Task: estimate the r2SCAN result for a scandium–silicon defect pair (ScGa–SiGa) in alpha-GaN (charge +1, C1 symmetry, local vibrational mode: the 3rd highest of 7, mainly a stretch of N-Si) (remark: may lie within the host's longitudinal optical band).
Answer: harmonic wavenumber 772 cm-1, harmonic wavenumber (³⁰Si in place of ²⁸Si at the defect's Si) 769 cm-1 and harmonic wavenumber (¹⁵N in place of ¹⁴N at an N 1.78 Å from the defect's Si) 758 cm-1

Q: What does r2SCAN+rVV10 give for the band of the umbrella of CH3 bonded to Pt (2 modes per cell) at the reacting site after the step Pt(MeCp)Me3 → Pt(MeCp)Me2* + Me* on Ru(0001)-(2×2)-O (hcp hollow, 1/4 ML) (1.0 nm² supercell) (remark: such values missed their lab check in r2SCAN+rVV10; the product may have lower forms)?
A: The harmonic wavenumber (intensity-weighted mean) is 1233 cm-1 and the harmonic wavenumber with D in place of H is 938 cm-1.

Q: What does PBEsol give for the band of the symmetric C-H stretch of CH3 bonded to Si (3 modes per cell) at the reacting site before the step O-SiMe3* + AlMe3 → O-AlMe2* + SiMe4 (earlier: SiMe3(NMe2) binds at O-H and loses NMe2 as HNMe2) on hydroxylated α-Al$_{2}$O$_{3}$(0001) (15.3 bridging OH/nm²) (1.4 nm² supercell) (remark: such values missed their lab check in r2SCAN+rVV10)?
A: The harmonic wavenumber (intensity-weighted mean) is 2936 cm-1.

Q: What does PBEsol at r2SCAN's lattice give for N on O's site next to Zn on In's site in bixbyite In2O3 in Ia-3 (charge +3, C1 symmetry, local vibrational mode: the 2nd highest of 3, an asymmetric O-N-O stretch) (remark: its lab check passed, but had no case like this)?
A: The harmonic wavenumber is 971 cm-1.

Q: What does rev-vdW-DF2 give for the band of the Si-O stretch of OH bonded to Si (the higher in wavenumber of 2 such; one mode per cell) at the reacting site after the step O-SiMe3* + SiH(NMe2)3 → O-SiH(NMe2)2* + SiMe3(NMe2) (earlier: SiMe3(NMe2) binds at O-H and loses NMe2 as HNMe2) on alpha-cristobalite SiO$_{2}$ (101) surface carrying 4.9 × 10¹⁴ single silanols/cm² (1.6 nm² supercell) (remark: such values missed their lab check in r2SCAN+rVV10; the product may have lower forms)?
A: The harmonic wavenumber is 941 cm-1.

Q: What does r2SCAN+rVV10 give for the band of the antisymmetric Hf-O stretch of O bonded to two Hf (mixed with the antisymmetric Hf-O stretch of O bonded to three Hf; one mode per cell) at the reacting site after the step O-H* + O-Hf(OH)3* → (O)2Hf(OH)2* + H2O (earlier: HfCl4 binds at O-H and loses Cl as HCl, then H2O replaces the grafted group's Cl with OH, releasing HCl (three times)) on hydroxylated monoclinic HfO2(-111), with 2.3 terminal OH and 2.3 bridging OH per nm² (1.3 nm² cell) (remark: such values missed their lab check in r2SCAN+rVV10; the product may have lower forms; less sure, as it couples to atoms that were held)?
A: The harmonic wavenumber is 723 cm-1 and the harmonic wavenumber with D in place of H is 724 cm-1.

Q: What does r2SCAN+rVV10 give for the band of the C-H stretch of CH3 bonded to Si and W (mixed with the antisymmetric C-H stretch of CH3 bonded to N; the higher in wavenumber of 2 such; 2 modes per cell) at the reacting site after the step SiMe3(NMe2) → SiMe3* + NMe2* on bare W(110) (1.1 nm² cell) (remark: such values missed their lab check in r2SCAN+rVV10; the product may have lower forms)?
A: The harmonic wavenumber (intensity-weighted mean) is 3023 cm-1, the anharmonic wavenumber (Morse estimate) is 2891 cm-1 and the harmonic wavenumber with D in place of H is 2193 cm-1.

Q: What does r2SCAN give for a chlorine–phosphorus defect pair (ClTe–PTe) in zinc blende CdTe (charge 0, Cs symmetry, local vibrational mode: the 4th highest of 4, mostly of atoms other than the defect's P and Cl) (remark: may lie within the host's longitudinal optical band)?
A: The harmonic wavenumber is 161 cm-1.

Task: estimate the PBEsol result for the band of the antisymmetric deformation of CH3 bonded to C (mixed with the scissor of CH2 bonded to C and N; 15 modes per cell) at the reacting site after the step Si-H* + Hf(NEt2)4 → Si-Hf(NEt2)3* + HNEt2 on hydrogen-terminated silicon (100)-(2×1) with one hydrogen atom at each end of every dimer (1.2 nm² supercell) (remark: the product may have lower forms).
Answer: harmonic wavenumber (intensity-weighted mean) 1403 cm-1

Task: estimate the PBEsol result for the band of the twist of CH2 bonded to C and Ir (mixed with the rock of CH3 bonded to C; one mode per cell) at the reacting site after the step ZnEt* → Zn* + Et* (earlier: ZnEt2 dissociates at its bond to Et) on clean Ir(111) (1.0 nm² supercell) (remark: such values missed their lab check in r2SCAN+rVV10; the product may have lower forms).
Answer: harmonic wavenumber 856 cm-1

Q: What does PBEsol give for the band of the symmetric N-H stretch of hydrogen-bonded NH2 bonded to Si (2 modes per cell) at the reacting site before the step N-H* + SiMe3(NMe2) → N-SiMe3* + HNMe2 on NH$_{2}$/NH-terminated β-Si$_{3}$N$_{4}$(10$\bar{1}$0) (4.5 NH$_{2}$ nm⁻², 4.5 NH nm⁻²) (1.3 nm² supercell) (remark: such values missed their lab check in r2SCAN+rVV10)?
A: The harmonic wavenumber (intensity-weighted mean) is 3268 cm-1.

Task: estimate the HSE06 result for a chlorine–nitrogen defect pair (ClS–NS) in 2H-MoS$_{2}$ (2H polytype, at the measured lattice, charge -1, Cs symmetry, local vibrational mode: the 2nd highest of 4).
Answer: harmonic wavenumber 578 cm-1

Task: estimate the HSE06 at r2SCAN's lattice result for a germanium–silicon defect pair (GeY–SiY) in cubic Y$_{2}$O$_{3}$ (charge +2, C1 symmetry, local vibrational mode: the 2nd highest of 4 found about its light atoms) (remark: its lab check passed, but had no case like this).
Answer: harmonic wavenumber 783 cm-1

Task: estimate the r2SCAN+rVV10 result for the band of the Sn-O stretch of OH bonded to Sn (one mode per cell) at the reacting site after the step O-SnMe3* + H2O → O-SnMe2(OH)* + CH4 (earlier: SnMe4 binds at O-H and loses Me as CH4) on a-InGaZnO$_{4}$ with 6.9 surface OH sites per nm² (1.2 nm² supercell) (remark: such values missed their lab check in r2SCAN+rVV10; one small patch, and a learned potential made the glass; the product may have lower forms).
Answer: harmonic wavenumber 586 cm-1 and harmonic wavenumber with D in place of H 594 cm-1

Q: What does r2SCAN+rVV10 give for the band of the antisymmetric deformation of CH3 bonded to N (mixed with the umbrella of CH3 bonded to N; 16 modes per cell) at the reacting site after the step Hf(NMe2)4 → Hf(NMe2)3* + NMe2* on clean germanium (100) surface with p(2×2) dimer buckling (1.3 nm² supercell) (remark: the product may have lower forms)?
A: The harmonic wavenumber (intensity-weighted mean) is 1458 cm-1 and the harmonic wavenumber with D in place of H is 1051 cm-1.

Task: estimate the rev-vdW-DF2 result for the band of the Ti-Cl stretch of Cl bonded to Ti (one mode per cell) at the reacting site before the step TiCl3* → TiCl2* + Cl* (earlier: TiCl4 dissociates at its bond to Cl) on clean Rh(111) (1.0 nm² supercell) (remark: such values missed their lab check in r2SCAN+rVV10).
Answer: harmonic wavenumber 430 cm-1

Q: What does HSE06 give for a nitrogen–niobium defect pair (NSe–NbW) in 2H-WSe$_{2}$ in P6$_{3}$/mmc (2H polytype, at the measured lattice, charge -1, Cs symmetry, local vibrational mode: the 2nd highest of 3)?
A: The harmonic wavenumber is 559 cm-1.

Q: What does HSE06 at r2SCAN's lattice give for an oxygen–oxygen defect pair (OP–OP) in zinc blende GaP (charge +2, C2v symmetry, local vibrational mode: the highest of 6 found about its light atoms, shared by the defect's O and O)?
A: The harmonic wavenumber (64-site cell, one k-point) is 460 cm-1.

Q: What does r2SCAN+rVV10 give for the band of the C-H stretch of CH3 bonded to C (the higher in wavenumber of 2 such; 2 modes per cell) at the reacting site after the step SiH3(NiPr2) → SiH3* + NiPr2* on clean Mo(110) (1.1 nm² supercell) (remark: such values missed their lab check in r2SCAN+rVV10; the product may have lower forms)?
A: The harmonic wavenumber (intensity-weighted mean) is 3059 cm-1, the anharmonic wavenumber (Morse estimate) is 2914 cm-1 and the harmonic wavenumber with D in place of H is 2250 cm-1.

Task: estimate the PBEsol at r2SCAN's lattice result for B on Mg's site next to Ga on Mg's site in MgO in Fm-3m (charge 0, Cs symmetry, local vibrational mode: the highest of 3, an asymmetric O-B-O stretch) (remark: its lab check passed, but had no case like this).
Answer: harmonic wavenumber 1260 cm-1